Simulation summary

- dissociation of adsorbed CNH into adsorbed CN and H on Ru(0001): r2SCAN+rVV10//rev-vdW-DF2 (remark: the same calculation in rev-vdW-DF2 missed its lab check) energy barrier for the surface reaction from the adsorbed initial state 0.87 eV
- reaction MoO(acac)2* → MoO(acac)* + acac* on Mo(110), acac: acetylacetonate: optB88-vdW//rev-vdW-DF2 (remark: the same calculation in rev-vdW-DF2 missed its lab check; the barrier may be far too high, as the path may not begin at the reactant's lowest pose) energy barrier for the surface reaction from the adsorbed initial state 0.38 eV
- reaction Rh(hfac)* → Rh* + hfac* on Rh(111), hfac: hexafluoroacetylacetonate: rev-vdW-DF2 (remark: this method missed its lab check) energy barrier for the surface reaction from the adsorbed initial state 0.37 eV
- dissociation of SiI2N(C(CH3)(NCH3))(CH3)* into Me-amd* and SiI2* on Si-terminated CoSi2(111), Me-amd: N,N'-dimethylacetamidinate: r2SCAN+rVV10//rev-vdW-DF2 (remark: the same calculation in rev-vdW-DF2 missed its lab check) energy barrier for the surface reaction from the adsorbed initial state 0.62 eV
- the reaction H2O* → OH* + H* on Ir(111) precovered with 5.8 O per nm², 1.03 nm² cell: optB88-vdW//rev-vdW-DF2 (remark: the same calculation in rev-vdW-DF2 missed its lab check on clean surfaces' barriers) energy barrier for the surface reaction from the adsorbed initial state 1.09 eV, reverse barrier height, Eb,rev, from products at infinite separation on the surface 0.63 eV, transition-state destabilization relative to the clean surface, both energies referenced to the gas (positive = less stable) 0.01 eV
- reaction Mo((CH3)3CN)2(CH3NCH2)(N(CH3)2)* → Mo((CH3)3CN)2(N(CH3)2)* + CH3NCH2* on Si-terminated hexagonal MoSi2(10-11): rev-vdW-DF2 (remark: this method missed its lab check; only an estimate, as no saddle converged) energy barrier for the surface reaction from the adsorbed initial state 0.81 eV
- the reaction BBB* → B2* + B* on Al/Co-terminated CoAl(110): rev-vdW-DF2 (remark: this method missed its lab check; the saddle has no imaginary mode on a rigid slab) energy barrier for the surface reaction from the adsorbed initial state 1.13 eV